Calculated properties

Within DFT (PBEsol), the band of the rock of CH3 bonded to C (mixed with the C-C stretch of CH2 bonded to C and Si; skeletal bend at Si bonded to C, two Cl and O; the lower in wavenumber of 2 such; one mode per cell) at the reacting site after the step O-H* + Si(nPr)Cl3 → O-Si(nPr)Cl2* + HCl on α-cristobalite SiO2(101) with 4.9 single silanols per nm² (1.6 nm² cell) (remark: not checked against measurements; the product may have lower forms; rough, from few k-points) is found to have an in-plane infrared intensity I_x + I_y per cell of 2.9 km/mol.
Within DFT (PBEsol), the band of the antisymmetric Si-H stretch of SiH2 bonded to Ge and Si (one mode per cell) at the reacting site before the step SiH2* → SiH* + H* (bridging neighbouring atoms of two dimers in one row (Si and Ge)) on otherwise clean Si(001)-2×1 (2.4 nm² cell) (remark: not checked against measurements) is found to have an IR intensity per cell with the field normal to the surface of 34 km/mol.
The band of the scissor of NH2 bonded to Si (2 modes per cell) at the reacting site before the step N-H* + SiMe2(NMe2)2 → N-SiMe(NMe2)2* + CH4 on β-Si₃N₄(0001) functionalized with NH₂ at 6.0/nm² and NH at 6.0/nm² (1.5 nm² cell) was studied in DFT (PBEsol) (remark: not checked against measurements), where its IR intensity per cell with the field normal to the surface equals 58 km/mol.